DFT results

When Au5Sr in P6/mmm is calculated with r2SCAN meta-GGA, the density of states within about 0.4 eV of the Fermi level is 0.335 states/eV per atom.
When Zr2Hf3N5 in R-3m is calculated with DFT (PBE), the density of states within about 0.4 eV of the Fermi level is 0.322 states/eV per atom.
We ran DFT (PBEsol) on Br incorporated on the Te sublattice (Br_Te) (next to 1 Hf and 2 Zr) in a sheet of NbZrHfTe6 (1 in 18) and found that its density of states within about 0.4 eV of the Fermi level is 0.509 states/eV per atom.
We ran DFT-LDA on NbSe2 in P63/mmc and found that its density of states within about 0.4 eV of the Fermi level is 0.592 states/eV per atom.
When Au incorporated on the Ru sublattice (Au_Ru) (site 5 of 6) in AgPtRu2 in P3m1 (5.56% Au) is calculated with DFT (PBEsol), the density of states within about 0.4 eV of the Fermi level is 0.740 states/eV per atom.
We ran rSCAN on a two-dimensional crystal of MoWTe3S (remark: doubtful) and found that its density of states within about 0.4 eV of the Fermi level is 0.223 states/eV per atom.
When Cu substituting for Au in Au in Im-3m (1 in 32) is calculated with DFT (PBE), the density of states within about 0.4 eV of the Fermi level is 0.240 states/eV per atom.
When a neutral Mo vacancy (V_Mo) (site 2 of 2) in MoW2N3 in P3m1 (48-atom cell) is calculated with r2SCAN meta-GGA, the density of states within about 0.4 eV of the Fermi level is 0.581 states/eV per atom.
When Sn4SiGe5 in R3m is calculated with r2SCAN+D3(BJ), the density of states within about 0.4 eV of the Fermi level is 0.101 states/eV per atom.
When a neutral Pd vacancy in Fe2PtPd in I4/mmm (32-atom cell) is calculated with DFT (PBEsol), the density of states within about 0.4 eV of the Fermi level is 0.765 states/eV per atom, the spin polarisation near the Fermi level is -52.68 %, the net spin moment of the cell is 53.05 μB and the largest spin moment on one atom is 2.987 μB.
When Si incorporated on the Ge sublattice (Si_Ge) in SnGe in C2/m (under +4.5% of biaxial strain in the (010) plane, 10% Si) is calculated with DFT (PBEsol), the density of states within about 0.4 eV of the Fermi level is 0.419 states/eV per atom.
When Al incorporated on the Si sublattice (Al_Si) (next to 2 Ge, 3 Si, 2 V and 3 W) in W2VGe3Si3 in Cm (1 in 9) is calculated with DFT (PBEsol), the density of states within about 0.4 eV of the Fermi level is 0.323 states/eV per atom.